Calculated properties

Within rSCAN, O₄Ru₃ (Fd3̄m) is found to have an electronic DOS in a window of about ±0.4 eV centered on the Fermi energy of 0.710 states/eV per atom and a max. atomic spin moment ms of 1.095 μB.
Within GFN1-xTB (tight binding), B2NP (P3m1) (+2% biaxial strain in the (11-20) plane, other dimensions held) is found to have a frequency of the lowest Γ-point optical mode (negative values denote imaginary frequencies) of 272.6 cm⁻¹.
Pb2HfSnO6 (P4/mmm) was studied in MACE-MPA-0 (machine-learned potential), where its V/N equals 14 Å^3/atom.
W6PtPd (P4/mmm) was studied in SevenNet-0 (machine-learned potential), where its V/N equals 16 Å^3/atom.
Within rev-vdW-DF2, CdO₂Pb (P4mm) (at 4.5 GPa) is found to have a V/N of 16 Å^3/atom.
S₂Se₂SnTi (P3m1) (-2% biaxial strain in the (0001) plane) was studied in PBE+D3(BJ), where its ε⊥ (normal to the (0001) plane) equals 1.258 %.
Within PBEsol, ordered Ge₂.₅Si₀.₅N₄ (R3̄m) is found to have a bulk modulus K of 244 GPa.
A sheet of Fe4Se3Te was studied in PBEsol (remark: doubtful), where its mean nearest-neighbour distance equals 2.293 Å, its vertical height h between the lowest and highest atoms equals 2.977 Å, its cell length a equals 3.654 Å, its unit-cell edge length b equals 7.301 Å and its average Fe-site bond length (8 nearest neighbors) equals 2.451 Å.